Computed values

(11-20) layered α-lithium metaaluminate surface, thickness t = 8.5 Å by r²SCAN → ionization potential 6.1 eV